{"formula": "P63/mcm Hf5Si3(0001) on Fm-3m Cu(100), fit 4", "xc": "r2SCAN+rVV10", "W_sep [J m⁻²]": 3.85, "minimum interfacial distance [angstrom]": 2.27, "work function difference (Hf5Si3 minus Cu) [eV]": -1.46}